DFT results

Compound  Space group  System  Functional  Remark  Result
SnTeS4  No. 10  2D sheet, 2 layers  HSE12s  -  E_vac − E_CBM 5.0 eV
Al  I4/mmm  Mg substituting for Al, 1 in 36  HSE06  doubtful: it includes the strain energy of another functional's geometry  substitution energy 0.1 eV
Ti2PbN  No. 166  -  r2SCAN  -  V/N 15 Å^3/atom
Ge2Si3  No. 119  neutral V_Si (site 2 of 3), 30-atom cell, Ge-rich  PBEsol  -  defect formation energy 3.4 eV
TaRhNiZn  No. 119  -  r2SCAN  -  ΔE_f -0.4 eV/atom
KZnSb  No. 187  (11-20) surface, 9.0 Å film  HSE06  -  average nearest-neighbor distance ⟨d_NN⟩ 2.822 angstrom; slab thickness between the outermost nuclei 7.255 angstrom; minimum atomic pair distance r_min 2.475 angstrom
Cs2NiH4  No. 139  (100) surface, 15.2 Å film  HSE06  -  slab thickness between the outermost nuclei 14.34 angstrom; minimum atomic pair distance r_min 1.519 angstrom
Hf2WIrO8  No. 35  (010) surface, 10.2 Å film  HSE06  -  work function 4.4 eV
Mo3ScCo8  No. 2  middle pair  r2SCAN  doubtful: the cells may be in different spin or electronic states, so their differences needn't come from the stated change  binding energy E_b of the defect pair (negative for attraction) -1.542 eV
MoGaO4  I41md  (110) surface, 9.2 Å film  optB88-vdW  doubtful: it includes the strain energy of another functional's geometry  surface energy per unit area 1.0 J m-2
tistarite (titanium(III) oxide)  -  Mn_Ti, 1 in 16  r2SCAN  -  density of states within about 0.4 eV of the Fermi energy 0.383 states/eV per atom; degree of spin polarisation around E_F -4.35 %; net spin magnetic moment per cell 4.064 μ_B; maximum spin magnetic moment on a single atom 4.098 μ_B
FeCu3O6  No. 65  F_O (4-fold site), 1 in 18  PBEsol  not the ground state; doubtful  substitution energy -1.3 eV
Au5Ag2  No. 15  (001) surface, 3.7 Å film  r²SCAN+SOC  -  density of states within about 0.2 eV of the Fermi energy 0.354 states/eV per atom
KScSeTe  No. 160  (11-20) surface, 6.1 Å film  HLE17  -  E_vac − E_CBM 4.1 eV
Cd2HgSe2Te  Cm  (010) surface, 11.0 Å film  SG4  -  computed bandgap 0.9 eV
CuCd2GaSe4  Fmm2  -  HSE06  -  computed bandgap 1.3 eV